DFT results

monoclinic La6PSb5(010) surface in C2/m, #12, 20.3-Å-thick slab by r²SCAN -> surface energy γ 0.98 J m⁻²
Ti4C2AsP in P-6m2, (11-20) surface, 6.3 Å film by HSE06 (remark: doubtful: it includes the strain energy of another functional's geometry) -> surface energy γ 2.31 J m⁻²
tetragonal AgIn2AsSe2(100) surface in I-4m2, #119, 4.3-Å-thick slab by GAM -> surface energy γ 0.27 J m⁻²
rhombohedral InTeS2(11-20) surface in R-3m, #166, 3.8-Å-thick slab by GGA-PBEsol -> surface energy γ 0.22 J m⁻²
tetragonal ScCo4Sb2(100) surface in P42/mnm, #136, 7.3-Å-thick slab by BEEF-vdW (remark: doubtful: it includes the strain energy of another functional's geometry) -> surface energy γ 1.17 J m⁻²
orthorhombic SrCaMgP2(010) surface in Cmc21, #36, 8.2-Å-thick slab by PET-OMAD-S (machine-learned potential) -> surface energy γ 0.83 J m⁻²
monoclinic Hf3Ti2TaN6(010) surface in C2/m, #12, 9.3-Å-thick slab by HSE06 (remark: doubtful: it includes the strain energy of another functional's geometry) -> surface energy γ 2.58 J m⁻²
rhombohedral RuCoNi2(10-10) surface in R-3m, #166, 5.1-Å-thick slab by r²SCAN (remark: doubtful: it includes the strain energy of another functional's geometry) -> surface energy γ 2.48 J m⁻²
Ti2Ru3Ga in P-3m1, (10-10) surface, 7.4 Å film by MACE-MPA-0 (machine-learned potential) -> surface energy γ 2.57 J m⁻²
cubic Li2CdGe(110) surface in Fm-3m, #225, 9.0-Å-thick slab by r²SCAN -> surface energy γ 0.49 J m⁻²
tetragonal Ta2WMo(110) surface in P4mm, #99, 6.8-Å-thick slab by EAM (force field) -> surface energy γ 2.14 J m⁻²
Sr2Ir2Si in C2/c, (100) surface, 9.6 Å film by LDA (remark: doubtful: it includes the strain energy of another functional's geometry) -> surface energy γ 1.19 J m⁻²